Simulation summary

When an O atom (bonded to 1 In, 1 Ga and 2 Zn; 3.13 Å from the defect) at an O vacancy (charge +2; the missing O was bonded to 3 In and 1 Zn; nearest metals In at 1.8 Å, Zn at 2.2 Å, In at 2.4 Å, In at 2.6 Å and Zn at 3.3 Å) in amorphous InGaZnO4 (cooled at 270 K/ps) is calculated with HSE06 on r2SCAN geometries (remark: such values missed their lab check; a learned potential made the glass; includes a lasting rearrangement of the glass), the ¹⁷O quadrupole coupling constant (C_Q) is -1.31 MHz.